{"formula": "Sr₂PdCu₃Sn₄", "sg": "C222, no. 21", "case": "calcium at the strontium position, 1 out of 6", "xc": "r2SCAN", "substitution energy [eV]": 0.25}